Computed values

r2SCAN+SOC run on orthorhombic LiClO4 (space group Pnma, No. 62), valence-band holes finished: Seebeck coefficient at 600 K and a carrier concentration of 1e+18 cm⁻³ = 791 μV K⁻¹, Seebeck coefficient at 600 K and a carrier concentration of 1e+19 cm⁻³ = 592 μV K⁻¹, Seebeck coefficient at 600 K and a carrier concentration of 1e+20 cm⁻³ = 394 μV K⁻¹, Seebeck coefficient at 600 K and a carrier concentration of 1e+21 cm⁻³ = 199 μV K⁻¹
HSE06+SOC run on β-MgMoO4 (space group C2/m), holes (remark: The holes are so heavy that they may hop rather than move in bands, which the calculation assumes) finished: Seebeck coefficient at 600 K and a carrier concentration of 1e+18 cm⁻³ = 807 μV K⁻¹, Seebeck coefficient at 600 K and a carrier concentration of 1e+19 cm⁻³ = 609 μV K⁻¹, Seebeck coefficient at 600 K and a carrier concentration of 1e+20 cm⁻³ = 411 μV K⁻¹, Seebeck coefficient at 600 K and a carrier concentration of 1e+21 cm⁻³ = 218 μV K⁻¹
DFT-HSE06 run on tetragonal HoOCl (space group P4/nmm, No. 129), conduction-band electrons finished: Seebeck coefficient at 600 K and a carrier concentration of 1e+18 cm⁻³ = -586 μV K⁻¹, Seebeck coefficient at 600 K and a carrier concentration of 1e+19 cm⁻³ = -390 μV K⁻¹, Seebeck coefficient at 600 K and a carrier concentration of 1e+20 cm⁻³ = -207 μV K⁻¹, Seebeck coefficient at 600 K and a carrier concentration of 1e+21 cm⁻³ = -100 μV K⁻¹
HSE06+SOC run on tetragonal LaSF (space group P4/nmm, No. 129), conduction-band electrons finished: Seebeck coefficient at 600 K and a carrier concentration of 1e+18 cm⁻³ = -485 μV K⁻¹, Seebeck coefficient at 600 K and a carrier concentration of 1e+19 cm⁻³ = -290 μV K⁻¹, Seebeck coefficient at 600 K and a carrier concentration of 1e+20 cm⁻³ = -117 μV K⁻¹
r2SCAN+SOC run on orthorhombic AgPSe (space group Pnma, No. 62), valence-band holes (remark: The undoped crystal's own electrons and holes change the coefficient by 10 μV/K or more up to 10²⁰ per cm³ at 300 K, up to 10²⁰ at 600 K and up to 10²¹ at 900 K, and the second set's often at heavier doping and lower temperature too. Those values, of which some even have their sign reversed, hang on the overlap, and on giving electrons and holes the same relaxation time. r2SCAN can close a real gap. HSE06 gives these bands a gap of 0.02 eV) finished: Seebeck coefficient at 600 K and a carrier concentration of 1e+18 cm⁻³ = -40 μV K⁻¹, Seebeck coefficient at 600 K and a carrier concentration of 1e+19 cm⁻³ = -38 μV K⁻¹, Seebeck coefficient at 600 K and a carrier concentration of 1e+20 cm⁻³ = -27 μV K⁻¹, Seebeck coefficient at 600 K and a carrier concentration of 1e+21 cm⁻³ = 47 μV K⁻¹
r2SCAN+SOC run on rhombohedral BiSiTe3 (space group R-3, No. 148), valence-band holes (remark: The undoped crystal's own electrons and holes change the coefficient by 10 μV/K or more up to 10¹⁹ per cm³ at 600 K and up to 10¹⁹ at 900 K, and the second set's often at heavier doping and lower temperature too. Those values, of which some even have their sign reversed, hang on the gap, and on giving electrons and holes the same relaxation time. r2SCAN usually makes a gap too narrow. HSE06 gives these bands a gap of 0.39 eV) finished: Seebeck coefficient at 600 K and a carrier concentration of 1e+18 cm⁻³ = 112 μV K⁻¹, Seebeck coefficient at 600 K and a carrier concentration of 1e+19 cm⁻³ = 314 μV K⁻¹, Seebeck coefficient at 600 K and a carrier concentration of 1e+20 cm⁻³ = 172 μV K⁻¹, Seebeck coefficient at 600 K and a carrier concentration of 1e+21 cm⁻³ = 53 μV K⁻¹
HSE06+SOC run on hexagonal Ca-Ga-Sn compound CaGaSn (space group P63/mmc, No. 194), conduction-band electrons finished: Seebeck coefficient at 600 K and a carrier concentration of 1e+18 cm⁻³ = -24 μV K⁻¹, Seebeck coefficient at 600 K and a carrier concentration of 1e+19 cm⁻³ = -24 μV K⁻¹, Seebeck coefficient at 600 K and a carrier concentration of 1e+20 cm⁻³ = -27 μV K⁻¹, Seebeck coefficient at 600 K and a carrier concentration of 1e+21 cm⁻³ = -35 μV K⁻¹
r2SCAN+SOC run on cubic Ca6GeO8 (space group Fm-3m, No. 225), valence-band holes finished: Seebeck coefficient at 600 K and a carrier concentration of 1e+18 cm⁻³ = 821 μV K⁻¹, Seebeck coefficient at 600 K and a carrier concentration of 1e+19 cm⁻³ = 622 μV K⁻¹, Seebeck coefficient at 600 K and a carrier concentration of 1e+20 cm⁻³ = 424 μV K⁻¹, Seebeck coefficient at 600 K and a carrier concentration of 1e+21 cm⁻³ = 227 μV K⁻¹
r2SCAN+SOC run on monoclinic P2Te2O9 (space group Cc, No. 9), valence-band holes finished: Seebeck coefficient at 600 K and a carrier concentration of 1e+18 cm⁻³ = 744 μV K⁻¹, Seebeck coefficient at 600 K and a carrier concentration of 1e+19 cm⁻³ = 546 μV K⁻¹, Seebeck coefficient at 600 K and a carrier concentration of 1e+20 cm⁻³ = 349 μV K⁻¹, Seebeck coefficient at 600 K and a carrier concentration of 1e+21 cm⁻³ = 159 μV K⁻¹
HSE06+SOC run on cubic lead sulfide PbS2 (space group Pa-3, No. 205), valence-band holes finished: Seebeck coefficient at 600 K and a carrier concentration of 1e+18 cm⁻³ = 496 μV K⁻¹, Seebeck coefficient at 600 K and a carrier concentration of 1e+19 cm⁻³ = 302 μV K⁻¹, Seebeck coefficient at 600 K and a carrier concentration of 1e+20 cm⁻³ = 139 μV K⁻¹
HSE06+SOC run on stibnite Sb2S3, valence-band holes finished: Seebeck coefficient at 600 K and a carrier concentration of 1e+18 cm⁻³ = 639 μV K⁻¹, Seebeck coefficient at 600 K and a carrier concentration of 1e+19 cm⁻³ = 443 μV K⁻¹, Seebeck coefficient at 600 K and a carrier concentration of 1e+20 cm⁻³ = 261 μV K⁻¹, Seebeck coefficient at 600 K and a carrier concentration of 1e+21 cm⁻³ = 118 μV K⁻¹
HSE06+SOC run on NaCa2Si3O8(OH) (space group P-1), holes (remark: The holes are so heavy that they may hop rather than move in bands, which the calculation assumes) finished: Seebeck coefficient at 600 K and a carrier concentration of 1e+18 cm⁻³ = 832 μV K⁻¹, Seebeck coefficient at 600 K and a carrier concentration of 1e+19 cm⁻³ = 634 μV K⁻¹, Seebeck coefficient at 600 K and a carrier concentration of 1e+20 cm⁻³ = 436 μV K⁻¹, Seebeck coefficient at 600 K and a carrier concentration of 1e+21 cm⁻³ = 236 μV K⁻¹
r2SCAN+SOC run on Al2S3 (space group I41/amd), electrons finished: Seebeck coefficient at 600 K and a carrier concentration of 1e+18 cm⁻³ = -526 μV K⁻¹, Seebeck coefficient at 600 K and a carrier concentration of 1e+19 cm⁻³ = -333 μV K⁻¹, Seebeck coefficient at 600 K and a carrier concentration of 1e+20 cm⁻³ = -167 μV K⁻¹, Seebeck coefficient at 600 K and a carrier concentration of 1e+21 cm⁻³ = -50 μV K⁻¹
r2SCAN+SOC run on columbite CaNb2O6, valence-band holes finished: Seebeck coefficient at 600 K and a carrier concentration of 1e+18 cm⁻³ = 814 μV K⁻¹, Seebeck coefficient at 600 K and a carrier concentration of 1e+19 cm⁻³ = 616 μV K⁻¹, Seebeck coefficient at 600 K and a carrier concentration of 1e+20 cm⁻³ = 418 μV K⁻¹, Seebeck coefficient at 600 K and a carrier concentration of 1e+21 cm⁻³ = 228 μV K⁻¹
r2SCAN+SOC run on monoclinic CuPSe4 (space group C2/c, No. 15), conduction-band electrons (remark: The undoped crystal's own electrons and holes change the coefficient by 10 μV/K or more up to 10¹⁸ per cm³ at 600 K and up to 10¹⁹ at 900 K, and the second set's often at heavier doping and lower temperature too. Those values hang on the gap, and on giving electrons and holes the same relaxation time. r2SCAN usually makes a gap too narrow. HSE06 gives these bands a gap of 1.24 eV) finished: Seebeck coefficient at 600 K and a carrier concentration of 1e+18 cm⁻³ = -607 μV K⁻¹, Seebeck coefficient at 600 K and a carrier concentration of 1e+19 cm⁻³ = -498 μV K⁻¹, Seebeck coefficient at 600 K and a carrier concentration of 1e+20 cm⁻³ = -302 μV K⁻¹, Seebeck coefficient at 600 K and a carrier concentration of 1e+21 cm⁻³ = -117 μV K⁻¹
r2SCAN+SOC run on BiOS (space group I4/mmm), electrons (remark: The undoped crystal's own electrons and holes change the coefficient by 10 μV/K or more up to 10¹⁸ per cm³ at 600 K and up to 10¹⁹ at 900 K, and the second set's often at heavier doping and lower temperature too. Those values hang on the gap, and on giving electrons and holes the same relaxation time. r2SCAN usually makes a gap too narrow. HSE06 gives these bands a gap of 0.92 eV) finished: Seebeck coefficient at 600 K and a carrier concentration of 1e+18 cm⁻³ = -219 μV K⁻¹, Seebeck coefficient at 600 K and a carrier concentration of 1e+19 cm⁻³ = -282 μV K⁻¹, Seebeck coefficient at 600 K and a carrier concentration of 1e+20 cm⁻³ = -112 μV K⁻¹